Simulation summary

Formula, Case, Method, avg. NN distance r_NN [angstrom], Vertical height h between the lowest and highest atoms [angstrom], Nearest-neighbour distance from a substitution site to the rest of the slab [angstrom]
CrCo, "(110) slab, t_film ≈ 9 Å, surface ∥ parent {100}_cubic, outermost Cr → Nb", DFT (PBEsol), 2.439, 7.585, 2.479